First-principles data

r²SCAN+SOC predicts that tetragonal CaIrAl4Si2 (space group P4/mmm, No. 123) has a formation energy of -0.6 eV/atom. PET-OMat-S (machine-learned potential) predicts that rhombohedral In5N2P2Sb (space group R3m, No. 160) has a formation energy of 0.1 eV/atom. r²SCAN gives tetragonal Ag2CuRu (space group P4mm, No. 99) a formation energy of 0.3 eV/atom. optB86b-vdW gives tetragonal WRh6Sn (space group P4/mmm, No. 123) (remark: doubtful: it includes the strain energy of another functional's geometry) a formation energy of -0.3 eV/atom. rVV10 predicts that Hf2TiS4Se2 (space group Cm) has a formation energy of -1.5 eV/atom. PET-MAD-S 1.6 (machine-learned potential) predicts that CdSnN2 (space group I-42d) has a formation energy of 0.1 eV/atom. PBEsol gives rhombohedral BeZn3S3Se (space group R3m, No. 160) a formation energy of -0.8 eV/atom. MACE-MPA-0 (machine-learned potential) predicts that cubic Ni4InSn7 (space group P-43m, No. 215) has a formation energy of -0.2 eV/atom. PBEsol gives tetragonal HfLu2Au (space group P4/mmm, No. 123) a formation energy of -0.4 eV/atom. r²SCAN gives hexagonal AlGa3O4F4 (space group P-6m2, No. 187) a formation energy of -2.6 eV/atom. PBEsol gives hexagonal Al3BP4 (space group P6_3mc, No. 186) a formation energy of -0.4 eV/atom. r²SCAN gives orthorhombic Ca2FeCo3Si4 (space group C222, No. 21) a formation energy of -0.5 eV/atom.